Simulation summary

monoclinic BiCl2F [Cm, #8] was studied in vdW-DF-cx, where its magnetization M equals 0.0 μB/atom.
Within r2SCAN+rVV10, hexagonal antiperovskite Ba3SbN [P63/mmc] is found to have a magnetization M of 0.0 μB/atom.
Within r2SCAN+rVV10, tetragonal BaFMgSb [P4/nmm, #129] is found to have a magnetization M of 0.0 μB/atom.
ScGeS3 [C2/m] was studied in r2SCAN+rVV10, where its magnetization M equals 0.0 μB/atom.
trigonal HgMo2PbS4 [P3m1, #156] was studied in r2SCAN, where its magnetization M equals 0.0 μB/atom.
Within r2SCAN, trigonal CIn2N2O2 [P-3m1, #164] is found to have a magnetization M of 0.0 μB/atom.
Within r2SCAN, tetragonal Al2CdY [P4/mmm, #123] is found to have a magnetization M of 0.0 μB/atom.
monoclinic Ac2Ba5Nb16O40 [Pm, #6] was studied in r2SCAN, where its magnetization M equals 0.0 μB/atom.
trigonal OsP2RhSr [P3221, #154] was studied in r2SCAN, where its magnetization M equals 0.0 μB/atom.
orthorhombic ordered Ba0.5Ca0.5H2 [Pmc21, #26] was studied in r2SCAN, where its magnetization M equals 0.0 μB/atom.
NaAlF4 [R-3m] was studied in r2SCAN, where its magnetization M equals 0.0 μB/atom.
Ni2B [Fm-3m] was studied in r2SCAN, where its magnetization M equals 0.0 μB/atom.
monoclinic O13V4W [Pm, #6] was studied in r2SCAN, where its magnetization M equals 0.0 μB/atom.
hexagonal Mg2Pt3Sr [P6/mmm, #191] was studied in PBEsol, where its magnetization M equals 0.0 μB/atom.
Within r2SCAN+U, trirutile Cr2O6Te is found to have a magnetization M of 0.0 μB/atom.
Within r2SCAN+rVV10, monoclinic H2P2Pt [P21/c, #14] is found to have a magnetization M of 0.0 μB/atom.